Computed values

1. LaAu2CdGa2 (P-3m1), +1.5% uniaxial strain along [0001]: MACE-MPA-0 (machine-learned potential) energy relative to the unstrained cell 0.981 meV/atom, uniaxial stress, positive in tension 0.947 GPa
2. Si7C (Pm), +1% biaxial strain in the (100) plane: MACE-MPA-0 (machine-learned potential) energy relative to the unstrained cell 1.758 meV/atom, mean in-plane stress, positive in tension 1.574 GPa
3. MgCd3S2Se2 (R3m), +2% biaxial strain in the (0001) plane: r²SCAN energy relative to the unstrained cell 6.448 meV/atom, mean in-plane stress, positive in tension 2.551 GPa
4. Pt3CuNiAl3 (I4mm), +2% biaxial strain in the (100) plane: EAM (force field) energy relative to the unstrained cell 8.503 meV/atom, mean in-plane stress, positive in tension 4.516 GPa